{"compound": "BaCa2F6", "space_group": "P-3m1", "system": "+0.8% biaxial strain in the (0001) plane", "method": "HSE06@PBE", "theoretical band gap [eV]": 8.80}
{"compound": "HfZr5Au2Ag intermetallic", "space_group": "#42", "system": "+3% biaxial strain in the (001) plane", "method": "r2SCAN", "theoretical band gap [eV]": 0.00}
{"compound": "Ta2WCN2", "space_group": "Amm2", "system": "+3% uniaxial strain along [010]", "method": "PBE", "theoretical band gap [eV]": 0.00}
{"compound": "Zn2STe", "space_group": "#156", "system": "-2.25% biaxial strain in the (11-20) plane", "observed": "unstrained ZnS0.5Te0.5 (alloy): band gap = 2.36 eV", "method": "r2SCAN", "theoretical band gap [eV]": 0.71}
{"compound": "orthorhombic BaTiO3", "system": "+3% uniaxial strain along [010], other dimensions held", "observed": "unstrained BaTiO3 (perovskite, P4mm): band gap = 3.22 eV", "method": "r2SCAN0", "theoretical band gap [eV]": 4.86}
{"compound": "CrAuO2 (chromium gold oxide)", "space_group": "#166", "system": "at 10 GPa", "method": "PBE0", "theoretical band gap [eV]": 2.78}
{"compound": "Ba2PbZrO6 (barium lead zirconium oxide)", "space_group": "#123", "method": "HSE06@PBE", "theoretical band gap [eV]": 3.09}
{"compound": "PbCaZr2O6", "space_group": "P4/mmm", "method": "PBEsol", "theoretical band gap [eV]": 3.15}
{"compound": "Pt3NiGe2Si2", "space_group": "#6", "system": "+2.4% uniaxial strain along [010]", "method": "PBE", "theoretical band gap [eV]": 0.00}
{"compound": "Al2BAs3", "space_group": "#156", "method": "HSE06", "theoretical band gap [eV]": 1.02}
{"compound": "SnGe3SSe3", "space_group": "#6", "system": "+3.6% uniaxial strain along [010], other dimensions held", "method": "HSE06@PBE", "theoretical band gap [eV]": 1.32}
{"compound": "PtPdSe4 (platinum palladium selenide)", "space_group": "#14", "system": "+2% uniaxial strain along [010]", "method": "r2SCAN", "theoretical band gap [eV]": 0.28}